Computed values

1. amorphous InGaZnO4 of low density (5.53 g/cm³), Zn atom (bonded to 3 O and 1 H; to 4 O without the defect; 1.55 Å from the defect) at an O vacancy holding one H (charge +1; as H on metal; the missing O was bonded to 1 In and 2 Zn; nearest metals Zn at 1.5 Å, Zn at 1.6 Å, In at 2.5 Å, Ga at 2.9 Å and Zn at 3.4 Å): LAK on r²SCAN geometries (remark: such values missed their lab check; a learned potential made the glass) QCC C_Q for Zn-67 -27.9 MHz